First-principles data

formula, symmetry, case, method, remark, result
Si, -, "interstitial Hf atom, in the lowest-energy configuration along its migration path", r2SCAN meta-GGA, this method missed its lab check, "one third of the trace of the isotropic elastic dipole tensor, Tr(P)/3, in the +1 charge state with the Fermi energy at the valence-band edge (positive if the defect expands the lattice) 8.4 eV"
B2 AlRu, -, Al-site Nb, r2SCAN meta-GGA, not checked against measurements, "principal value of the isotropic elastic dipole tensor, P (positive = expansive) 7.3 eV"
B2 AlNi, #221, Al-site Pd, GGA-PBEsol, not checked against measurements, "principal value of the isotropic elastic dipole tensor, P (positive = expansive) 2.1 eV"
diamond (C), -, "substitutional B dopant, lowest-energy configuration for each charge state", r2SCAN meta-GGA, -, "one third of the trace of the isotropic elastic dipole tensor, Tr(P)/3, in the -1 charge state with the Fermi energy at the valence-band edge (positive if the defect expands the lattice) 5.0 eV"
Ir, -, substitutional Rh dopant, RPBE, the same calculation in PBEsol missed its lab check, "principal value of the isotropic elastic dipole tensor, P (positive = expansive) -0.9 eV"
Cu, Fm-3m, vacancy of Cu, GGA-PBEsol, this method missed its lab check, "principal value of the isotropic elastic dipole tensor, P (positive = expansive) -4.1 eV"
zinc-blende SiGe, F-43m, "B on Ge's site, an ordered alloy, in its lowest form at each charge", r2SCAN meta-GGA, not checked against measurements, "one third of the trace of the isotropic elastic dipole tensor, Tr(P)/3, in the -1 charge state with the Fermi energy at the valence-band edge (positive if the defect expands the lattice) -11.5 eV"
MgO, -, "Mg-site Co, lowest-energy configuration for each charge state", r2SCAN meta-GGA, the supercell may bias an open shell's anisotropy; not checked against measurements, "one third of the trace of the isotropic elastic dipole tensor, Tr(P)/3, in the -1 charge state with the Fermi energy at the valence-band edge (positive if the defect expands the lattice) 3.3 eV"
Al, -, substitutional Ti dopant, r2SCAN meta-GGA, the same calculation in PBEsol missed its lab check, "principal value of the isotropic elastic dipole tensor, P (positive = expansive) 0.4 eV"
rock-salt NZr, -, Zr-site Ag, RPBE, not checked against measurements, "principal value of the isotropic elastic dipole tensor, P (positive = expansive) 4.6 eV"
Ta, Im-3m, "Ru on Ta's site next to a vacancy of Ta, in the lowest form on its migration path", GGA-PBEsol, this method missed its lab check, "principal value of the isotropic elastic dipole tensor, P (positive = expansive) -16.8 eV"
3C-CSi, -, "Si-site Co, lowest-energy configuration for each charge state", HSE06 hybrid DFT, not checked against measurements, "one third of the trace of the isotropic elastic dipole tensor, Tr(P)/3, in the +1 charge state with the Fermi energy at the valence-band edge (positive if the defect expands the lattice) -1.0 eV"
Mo, -, substitutional Ni dopant, RPBE, the same calculation in PBEsol missed its lab check, "principal value of the isotropic elastic dipole tensor, P (positive = expansive) -6.0 eV"
AsGa, -, "interstitial Mn atom, in the lowest-energy configuration along its migration path", HSE06 hybrid DFT, the same calculation in r2SCAN missed its lab check, "one third of the trace of the isotropic elastic dipole tensor, Tr(P)/3, in the +2 charge state with the Fermi energy at the valence-band edge (positive if the defect expands the lattice) 8.7 eV"
cubic BN, #216, "B-site Cu, lowest-energy configuration for each charge state", r2SCAN meta-GGA, not checked against measurements, "one third of the trace of the isotropic elastic dipole tensor, Tr(P)/3, in the -2 charge state with the Fermi energy at the valence-band edge (positive if the defect expands the lattice) 25.0 eV"